First-principles data

Compound & System & Theory & Remark & Result \\
\hline
Langmuir–Hinshelwood step cyclo[CH$_{2}$CHCHCHCHCHCHCH](a) + O(a) → cyclo[CCHCH$_{2}$CHCHCHCHCH](a) + OH(a) over Rh(100) & - & rev-vdW-DF2 & not checked against measurements & ΔE$_{rxn}$ (species adsorbed separately) 0.20 eV \\
WO$_{3}$ glass & reaction W-O + H2 → W-H + H-O of one molecule with one W-O bond, at one 1.7 Å bond picked for a low product, with the attacked W bonded to 4 O, and the leaving O to 1 W & r2SCAN on r2SCAN+rVV10 geometries & the same calculation in r2SCAN+rVV10 missed its lab check on reaction energies; a learned potential made the glass; other bonds change too; its cells are open ones, with large voids; the search is unsure in glasses with a metal; reducing the cations instead may be far more favourable; the attacked bond doesn't fully break & energy change on reaction, starting from the free gas and the gas-free glass (negative when favoured) -0.23 eV \\